Sn2Mo2S5Se3 (space group Cm), P_S center (next to 3 Sn), substitution level 1/15 by HSEsol -> theoretical width of the largest electronic gap close to EF 0.313 eV, theoretical electronic gap between occupied and empty levels 0.000 eV
RuNi2Al3 (space group P4/mmm), (101) surface, 8.4 Å film by BLYP -> E_vac − EF 3.74 eV
La2ScAlO6 (space group R3), Al_i (q = 0) center, 30 atoms per supercell by r²SCAN -> theoretical width of the largest electronic gap close to EF 1.812 eV, theoretical electronic gap between occupied and empty levels 0.000 eV
MgHg3S4 (space group P-43m), Cu_Mg center, substitution level 1/4 by r²SCAN -> unit-cell parameter a 5.824 Å, average of the 4 shortest interatomic distances from the doping site 2.287 Å, relative change in mean atomic volume -1.738 %
Pd2TeSe3 (space group Pc), V_Pd (q = 0) center (next to 4 Se and 2 Te), 24 atoms per supercell by PBEsol -> mean radial shift ⟨Δr⟩ of the defect's first neighbours (negative if inward) -0.027 Å, displacement d_max of the most displaced host atom 0.117 Å
PtPd3P (space group C2/m), Zn_Pt center, substitution level 1/6 by HSE06 -> density of electronic states g(E) within roughly 0.4 eV on either side of the Fermi level 0.280 states/eV per atom
In4Al3As4Sb3 (space group R3m), V_Al (q = 0) center (next to 1 As and 3 Sb), 42 atoms per supercell by r²SCAN+D3(BJ)-ATM (remark: doubtful) -> total spin moment per cell 0.114 μB, largest atomic spin magnetic moment 0.197 μB
ZrRu2Ge2 (space group I4/mmm) by MACE-MPA-0 (machine-learned potential) -> bulk modulus B 159 GPa
Ti3GaC (space group Cmmm), V_C (q = 0) center, supercell size: 30 atoms, reference: pure elements by LDA (remark: doubtful: it includes the strain energy of another functional's geometry) -> formation enthalpy 2.70 eV
GdAgCu4 (space group F-43m) by HSE06 -> density of electronic states g(E) within roughly 0.4 eV on either side of the Fermi level 0.371 states/eV per atom, spin polarization around the Fermi energy -13.94 %, largest atomic spin magnetic moment 7.148 μB
Fe3Co4Ge (space group P4/mmm) by PBEsol+DMFT -> largest persistent d-electron local moment in the paramagnet 2.549 μB, maximum short-time (τ = 0) d-shell moment 2.767 μB
Ru2CuO6 (space group P42/mnm), neutral H interstitial, 36-atom cell by HSE06 (remark: doubtful: the run may have ended in a false, metastable or unconverged electronic or spin state) -> density of electronic states g(E) within roughly 0.4 eV on either side of the Fermi level 0.385 states/eV per atom
Ta5Pd (space group Cmmm) by optB88-vdW -> density of electronic states g(E) within roughly 0.2 eV on either side of the Fermi level 0.869 states/eV per atom
A15 Ta3Pt, Cu_Pt center, substitution level 1/8 by HSE06 -> density of electronic states g(E) within roughly 0.4 eV on either side of the Fermi level 0.734 states/eV per atom
Y2InN (space group Cmcm), (110) surface, 10.3 Å film by LDA (remark: doubtful: it includes the strain energy of another functional's geometry) -> surface energy γ 1.60 J/m^2
CaScAu4 (space group P4/mmm), (110) facet, t_film = 10.1 Å by WC -> E_vac − EF 3.55 eV